Compound & Space group & System & Theory & Work function [eV] \\
\hline
tetragonal Sr2BiF2(103) & I4/mmm & - & r²SCAN+rVV10 & 3.2 \\
orthorhombic PdAgAu(511) & Cmmm & - & r²SCAN & 4.8 \\
cubic TaZn2(210) & Fd-3m & - & r²SCAN+rVV10 & 4.4 \\
AlB2-type BaGa2(10-12) & - & - & r²SCAN+rVV10 & 2.5 \\
LaNiH4 & Cmcm & (110) surface, no spin & r²SCAN & 3.7 \\
orthorhombic FeSb2(010) & Pnnm & spin-paired calculation & GGA-PBEsol & 4.7 \\
tetragonal LaI2(001) & I4/mmm & - & r²SCAN+rVV10 & 3.8 \\
orthorhombic CaCu2Ga(211) & Pnma & - & r²SCAN & 3.7 \\
hexagonal Mn3Pt(10-13) & P6_3/mmc & - & r²SCAN & 4.1 \\
rhombohedral Ni3Be2Si2(0001) & R-3m & spin-paired calculation & r²SCAN & 4.9 \\
trigonal CaIn2SbAs(10-10) & P-3m1 & - & r²SCAN+rVV10 & 3.8 \\
orthorhombic BaIr2Be2(100) & Fddd & - & r²SCAN & 3.2 \\
orthorhombic TiCuGe(210) & Pnma & - & r²SCAN+rVV10 & 4.6 \\
cubic Nb3W(210) & Fm-3m & - & GGA-PBEsol & 4.1 \\
monoclinic BaScSb2(110) & P2_1/c & - & r²SCAN+rVV10 & 3.8 \\
orthorhombic HfCuSi(013) & Pnma & - & r²SCAN & 4.2 \\
orthorhombic Co2Pt(051) & Immm & - & r²SCAN & 4.8 \\
cubic BeAl3(210) & Pm-3m & - & GGA-PBEsol & 4.3 \\
hexagonal YMgAl(11-28) & P6_3/mmc & - & GGA-PBEsol & 3.6 \\
L10 PtHg(101) & - & - & r²SCAN & 4.9 \\
ZnPd3Se4 & P-43n & (100) surface & r²SCAN & 5.2 \\
Y3Ni3InSb2 & Imm2 & (130) surface, no spin & r²SCAN & 3.8 \\
trigonal Pt5Al2O4(0001) & P-3m1 & - & r²SCAN & 4.6 \\
rhombohedral SrPd2Ge(10-17) & R-3m & - & r²SCAN & 2.9 \\